Computed values

| Crystal | Symmetry | System | Method | Remark | E<sub>vac</sub> − E<sub>CBM</sub> [eV] | measured |
|---|---|---|---|---|---|---|
| Al<sub>2</sub>PAs | R3m | (11-20) slab, 9.9 Å film | PBE+D3 | - | 4.6 | - |
| rock-salt KF | - | (001) slab, 10.8 Å film | TPSS | - | 0.6 | - |
| Li<sub>6</sub>TeO<sub>6</sub> | R-3 | (10-11) slab, 15.0 Å film | DFT (PBE) | - | 2.2 | - |
| Li<sub>2</sub>TiO<sub>3</sub> | Immm | (010) slab, 7.9 Å film | DFT (PBEsol) | - | 2.9 | - |
| GaAl4As3Sb2 | R3m | (11-20) surface, 8.3 Å film | DFT (PBEsol) | - | 4.3 | - |
| A-type Y2O3 | P-3m1 | (11-20) surface, 7.3 Å film | DFT (PBEsol) | - | 1.6 | Y2O3 (Ia-3): electron affinity 1.84 eV |
| CdSn<sub>3</sub>O<sub>4</sub> | Amm2 | freestanding sheet, 2 layers | r2SCAN meta-GGA | doubtful | 4.5 | - |
| Mg2CdZnO4 | R3m | (11-20) surface, 7.8 Å film | LAK | - | 4.4 | - |